Computed values

- hexagonal AlMnGd3S7 (P63), evaluated at temperature T = 600 K: r2SCAN frequency below which heat is carried (50%) 35 cm-1, frequency below which heat is carried (90%) 76 cm-1
- orthorhombic TaCuAg2S4 (Pmn21), evaluated at temperature T = 300 K: r2SCAN frequency below which heat is carried (50%) 22 cm-1, frequency below which heat is carried (90%) 94 cm-1
- monoclinic UB4O8 (C2/c), evaluated at temperature T = 600 K: r²SCAN+U frequency below which heat is carried (50%) 83 cm-1, frequency below which heat is carried (90%) 591 cm-1
- orthorhombic perovskite terbium orthoferrite, evaluated at temperature T = 600 K: r²SCAN+U frequency below which heat is carried (50%) 65 cm-1, frequency below which heat is carried (90%) 263 cm-1
- orthorhombic ZnTm2BaO5 (Pnma), evaluated at temperature T = 300 K: r2SCAN frequency below which heat is carried (50%) 51 cm-1, frequency below which heat is carried (90%) 149 cm-1
- orthorhombic AlGaN2 (Pmc21), evaluated at temperature T = 600 K: r2SCAN frequency below which heat is carried (50%) 101 cm-1, frequency below which heat is carried (90%) 271 cm-1
- YbIn2Se4 (Cccm), at 300 K: r²SCAN+rVV10 frequency below which heat is carried (50%) 28 cm-1, frequency below which heat is carried (90%) 110 cm-1
- tetragonal Ga3Ru (P42/mnm), evaluated at temperature T = 300 K: r2SCAN frequency below which heat is carried (50%) 50 cm-1, frequency below which heat is carried (90%) 167 cm-1
- γ-Sr2GeSe4, evaluated at temperature T = 300 K: r²SCAN+rVV10 frequency below which heat is carried (50%) 34 cm-1, frequency below which heat is carried (90%) 133 cm-1
- pyrite-type lead dioxide, evaluated at temperature T = 600 K: r2SCAN frequency below which heat is carried (50%) 73 cm-1, frequency below which heat is carried (90%) 240 cm-1
- monoclinic NbS2Br2 (C2/m), evaluated at temperature T = 600 K: r²SCAN+rVV10 frequency below which heat is carried (50%) 40 cm-1, frequency below which heat is carried (90%) 98 cm-1
- CuCrGeS4 (Imma), at 300 K: r2SCAN frequency below which heat is carried (50%) 50 cm-1, frequency below which heat is carried (90%) 112 cm-1
- orthorhombic strontium metasilicate (Pna21), evaluated at temperature T = 300 K: r2SCAN frequency below which heat is carried (50%) 50 cm-1, frequency below which heat is carried (90%) 182 cm-1
- cubic Re3Cs3S4I4 (Fm-3m), evaluated at temperature T = 300 K: r²SCAN+rVV10 frequency below which heat is carried (50%) 16 cm-1, frequency below which heat is carried (90%) 47 cm-1
- monoclinic Al2SrTeO6 (C2/c), evaluated at temperature T = 300 K: r2SCAN frequency below which heat is carried (50%) 57 cm-1, frequency below which heat is carried (90%) 218 cm-1
- ZnFe(CO3)2 (P-1), at 600 K: r²SCAN+U frequency below which heat is carried (50%) 95 cm-1, frequency below which heat is carried (90%) 277 cm-1
- Cr(PO4)F (C2/c), at 300 K: r²SCAN+U frequency below which heat is carried (50%) 99 cm-1, frequency below which heat is carried (90%) 301 cm-1
- tetragonal Pt4Zr2HfSb4 (I-42m), evaluated at temperature T = 600 K: r2SCAN frequency below which heat is carried (50%) 41 cm-1, frequency below which heat is carried (90%) 94 cm-1
- rhombohedral SmRbS2 (R-3m), evaluated at temperature T = 600 K: r²SCAN+rVV10 frequency below which heat is carried (50%) 53 cm-1, frequency below which heat is carried (90%) 108 cm-1
- orthorhombic BeHgTe2 (Pna21), evaluated at temperature T = 300 K: r²SCAN+rVV10 frequency below which heat is carried (50%) 19 cm-1, frequency below which heat is carried (90%) 70 cm-1
- NaBC4O8 (Cmcm), at 300 K: r2SCAN frequency below which heat is carried (50%) 51 cm-1, frequency below which heat is carried (90%) 119 cm-1
- monoclinic SrTiP2O8 (C2/c), evaluated at temperature T = 600 K: r2SCAN frequency below which heat is carried (50%) 70 cm-1, frequency below which heat is carried (90%) 490 cm-1
- tetragonal HfSrN2 (P4/nmm), evaluated at temperature T = 300 K: r2SCAN frequency below which heat is carried (50%) 75 cm-1, frequency below which heat is carried (90%) 415 cm-1
- KNd(SO4)2 (P-1), at 300 K: r2SCAN frequency below which heat is carried (50%) 45 cm-1, frequency below which heat is carried (90%) 193 cm-1